First-principles data

1. (100)-oriented Ag₂HgGeSe₄ surface [I-42m, #121], film thickness 14.7 Å: DFT-PBEsol surface formation energy 0.40 J m-2
2. Sn4GeTe5 [I4], (100) surface, 4.9 Å film: DFT-PBEsol surface formation energy 0.35 J m-2
3. (100)-oriented MgZr₂In surface [I4/mmm, #139], film thickness 10.9 Å: r2SCAN-L (remark: doubtful: it includes the strain energy of another functional's geometry) surface formation energy 1.39 J m-2
4. (11-20)-oriented Ba₂SnTe₃ surface [P-3m1, #164], film thickness 9.5 Å: DFT-r2SCAN surface formation energy 0.38 J m-2
5. (11-20)-oriented Ta₃WC₃ surface [R3m, #160], film thickness 6.1 Å: r2SCAN+SOC (remark: doubtful: it includes the strain energy of another functional's geometry) surface formation energy 3.35 J m-2
6. Sc4AuSe3 [P2/c], (010) surface, 7.7 Å film: PET-MAD-S 1.6 (machine-learned potential) surface formation energy 1.28 J m-2
7. Ti2VSn [P4/mmm], (110) surface, 9.3 Å film: DFT-HSE06 (remark: doubtful: it includes the strain energy of another functional's geometry) surface formation energy 1.81 J m-2
8. (100)-oriented MgSO₄ surface [I-4, #82], film thickness 5.2 Å: DFT-r2SCAN surface formation energy 0.33 J m-2
9. (010)-oriented K₂S₂O₅ surface [P2₁/m, #11], film thickness 12.3 Å: DFT-HSE06 surface formation energy 0.27 J m-2
10. (10-10)-oriented Hf₂RuAl₃ surface [P6₃/mmc, #194], film thickness 4.5 Å: SevenNet-0 (machine-learned potential) surface formation energy 1.65 J m-2
11. HfZr4Ag [P4/mmm], (110) surface, 6.6 Å film: DFT-r2SCAN surface formation energy 1.65 J m-2
12. (11-20)-oriented Au₂AgZn surface [R-3m, #166], film thickness 7.2 Å: DFT-r2SCAN surface formation energy 1.04 J m-2